Task: estimate the r²SCAN result for an O atom (bonded to 3 In and 1 Zn; 2.65 Å from the defect) at an O vacancy holding one H (charge +1; as H on metal; the missing O was bonded to 3 In and 1 Zn; nearest metals In at 1.8 Å, In at 2.5 Å, In at 2.8 Å, In at 2.9 Å and Zn at 3.0 Å) in amorphous InGaZnO₄ with a low mass density of 5.53 g cm⁻³ (remark: not checked against measurements; a learned potential made the glass; without the cell's charged background, about 0.2 eV higher per unit of positive charge; with the core hole its sign may differ).
Answer: O 1s binding energy shift without final-state effects, relative to the O average in the defect-free film 0.51 eV and change in the atom's initial-state O 1s binding energy on introducing the defect 0.27 eV